Calculated properties

Compound; Symmetry; Case; Functional; Result
GaAlN2; R3m; Sn substituting for Ga (site 2 of 4), 25% Sn; r2SCAN; "unit cell dimension a 3.158 angstrom; c lattice constant 63.42 angstrom; average distance from the dopant site to its 4 nearest neighbors 2.171 angstrom; change in cell volume per atom 4.701 %"
trigonal Cs3P2Cl9; P-3m1; -; r2SCAN; "unit cell dimension a 7.407 angstrom; c lattice constant 8.879 angstrom; density 3.069 g/cm3; average nearest-neighbor distance 2.610 angstrom; average Cl nearest-neighbor distance 2.382 angstrom"
GaN; Cmc21; Eu substituting for Ga, under -1.2% of biaxial strain in the (11-20) plane, 25% Eu; PBEsol; "unit cell dimension a 3.549 angstrom; b-axis lattice constant 5.444 angstrom; c lattice constant 5.121 angstrom; average distance from the dopant site to its 4 nearest neighbors 2.180 angstrom; change in cell volume per atom 10.67 %"
orthorhombic tin(II) oxide; Pmn21; Bi substitutional on Sn, 6.25% Bi substitution; PBE+D3(BJ); "unit cell dimension a 3.357 angstrom; b-axis lattice constant 5.698 angstrom; c lattice constant 3.789 angstrom; average distance from the dopant site to its 3 nearest neighbors 2.197 angstrom; change in cell volume per atom -2.413 %"